Calculated properties

formula & space group & method & result \\
\hline
AuGaV6 & Pm-3 & r2SCAN meta-GGA & vanadium 3d occupation number per atom 4.0; occupied V 3d band centre relative to EF -1.50 eV; gold 5d occupation number per atom 9.4; occupied Au 5d band centre relative to EF -6.02 eV; gallium 4s occupation number per atom 1.2; occupied Ga 4s band centre relative to EF -7.31 eV \\
In2Ir2La5 & Cmce & r2SCAN meta-GGA & lanthanum 5d occupation number per atom 2.1; occupied La 5d band centre relative to EF -1.99 eV; lanthanum 4f occupation number per atom 0.2; occupied La 4f band centre relative to EF -1.70 eV; iridium 5d occupation number per atom 8.0; occupied Ir 5d band centre relative to EF -2.59 eV \\
AuLa2Pd6 & P-3m1 & r2SCAN meta-GGA & gold 5d occupation number per atom 9.6; occupied Au 5d band centre relative to EF -4.46 eV \\
NaTl2PaS4 & P2/m & r2SCAN+rVV10 & sulfur 3p occupation number per atom 4.5; occupied S 3p band centre relative to the VBM -2.13 eV \\
Y2NiPt3Ge4 & P-4m2 & r2SCAN meta-GGA & yttrium 4d occupation number per atom 2.0; occupied Y 4d band centre relative to EF -2.74 eV; nickel 3d occupation number per atom 8.9; occupied Ni 3d band centre relative to EF -1.83 eV; platinum 5d occupation number per atom 9.0; occupied Pt 5d band centre relative to EF -4.24 eV \\
AgAu4Bi & F-43m & r2SCAN meta-GGA & silver 4d occupation number per atom 9.9; occupied Ag 4d band centre relative to EF -4.21 eV; gold 5d occupation number per atom 9.8; occupied Au 5d band centre relative to EF -4.25 eV; bismuth 6s occupation number per atom 2.0; occupied Bi 6s band centre relative to EF -10.93 eV \\
GeRh2Ta & Cmcm & r2SCAN meta-GGA & rhodium 4d occupation number per atom 8.3; occupied Rh 4d band centre relative to EF -3.34 eV; tantalum 5d occupation number per atom 3.7; occupied Ta 5d band centre relative to EF -3.31 eV; germanium 4s occupation number per atom 1.3; occupied Ge 4s band centre relative to EF -10.09 eV \\
C8H7BrO2 & P2_1 & r2SCAN+rVV10 & bromine 4p occupation number per atom 5.0; occupied Br 4p band centre relative to the VBM -2.14 eV \\
CoGaNi14 & Amm2 & r2SCAN meta-GGA & cobalt 3d occupation number per atom 7.8; occupied Co 3d band centre relative to EF -2.68 eV; nickel 3d occupation number per atom 8.8; occupied Ni 3d band centre relative to EF -2.30 eV; gallium 4s occupation number per atom 1.3; occupied Ga 4s band centre relative to EF -8.09 eV \\
La2Pd3PtZn4 & P-4m2 & r2SCAN meta-GGA & platinum 5d occupation number per atom 9.2; occupied Pt 5d band centre relative to EF -3.33 eV; zinc 3d occupation number per atom 10; occupied Zn 3d band centre relative to EF -7.37 eV \\
O4Pd3Tl & Fm-3m & r2SCAN meta-GGA & oxygen 2p occupation number per atom 4.9; occupied O 2p band centre relative to the VBM -4.16 eV \\
Pd3RhZr4 & Pm & r2SCAN meta-GGA & zirconium 4d occupation number per atom 2.9; occupied Zr 4d band centre relative to EF -2.37 eV; rhodium 4d occupation number per atom 8.3; occupied Rh 4d band centre relative to EF -3.04 eV; palladium 4d occupation number per atom 9.1; occupied Pd 4d band centre relative to EF -4.02 eV \\
Pd3V & P6_3/mmc & r2SCAN meta-GGA & vanadium 3d occupation number per atom 3.7; occupied V 3d band centre relative to EF -1.95 eV; palladium 4d occupation number per atom 9.3; occupied Pd 4d band centre relative to EF -3.20 eV \\
Sr2CaCu2 & P4/mbm & r2SCAN meta-GGA & copper 3d occupation number per atom 9.9; occupied Cu 3d band centre relative to EF -2.82 eV \\
Rh3Si7Sr & R-3c & r2SCAN meta-GGA & rhodium 4d occupation number per atom 8.4; occupied Rh 4d band centre relative to EF -3.33 eV; silicon 3p occupation number per atom 2.7; occupied Si 3p band centre relative to EF -4.14 eV \\
Pt6ThY & P4/mmm & r2SCAN meta-GGA & yttrium 4d occupation number per atom 2.1; occupied Y 4d band centre relative to EF -3.40 eV; thorium 6d occupation number per atom 2.8; occupied Th 6d band centre relative to EF -3.88 eV; thorium 5f occupation number per atom 0.7; occupied Th 5f band centre relative to EF -2.88 eV \\
AlZr3N2 & P63/mmc & r2SCAN meta-GGA & aluminum 3p occupation number per atom 2.2; occupied Al 3p band centre relative to EF -2.18 eV; zirconium 4d occupation number per atom 2.7; occupied Zr 4d band centre relative to EF -2.87 eV; nitrogen 2p occupation number per atom 4.1; occupied N 2p band centre relative to EF -5.01 eV \\
La6Ni6P17 & I-43m & r2SCAN meta-GGA & phosphorus 3p occupation number per atom 3.6; occupied P 3p band centre relative to EF -3.84 eV \\
SiO2 & Pnnm & r2SCAN meta-GGA & silicon 3p occupation number per atom 0.9; occupied Si 3p band centre relative to the VBM -4.61 eV; oxygen 2p occupation number per atom 5.2; occupied O 2p band centre relative to the VBM -2.73 eV \\
AuORb4 & Cmcm & r2SCAN+rVV10 & rubidium 4p occupation number per atom 6.0; occupied Rb 4p band centre relative to EF -12.63 eV; gold 5d occupation number per atom 9.9; occupied Au 5d band centre relative to EF -4.19 eV; oxygen 2p occupation number per atom 5.4; occupied O 2p band centre relative to EF -1.52 eV \\
BaIn2S2Te2 & Cccm & r2SCAN+rVV10 & barium 5p occupation number per atom 6.0; occupied Ba 5p band centre relative to the VBM -12.51 eV; indium 5s occupation number per atom 1.0; occupied In 5s band centre relative to the VBM -5.53 eV; indium 5p occupation number per atom 1.6; tellurium 5s occupation number per atom 1.7 \\
Ir2Ti3V3 & Pmm2 & r2SCAN meta-GGA & titanium 3d occupation number per atom 3.0; occupied Ti 3d band centre relative to EF -1.75 eV; vanadium 3d occupation number per atom 3.9; occupied V 3d band centre relative to EF -1.58 eV; iridium 5d occupation number per atom 7.9; occupied Ir 5d band centre relative to EF -3.53 eV \\
C2In2Nb3Sc & P3m1 & r2SCAN meta-GGA & indium 5p occupation number per atom 2.2; occupied In 5p band centre relative to EF -2.93 eV; carbon 2p occupation number per atom 3.2; occupied C 2p band centre relative to EF -4.07 eV \\
AlFeLi4O6 & C2 & r2SCAN+U & iron 3d occupation number per atom 5.6; occupied Fe 3d band centre relative to the VBM -5.29 eV; aluminum 3p occupation number per atom 0.6; occupied Al 3p band centre relative to the VBM -3.59 eV; oxygen 2p occupation number per atom 5.1; occupied O 2p band centre relative to the VBM -2.17 eV \\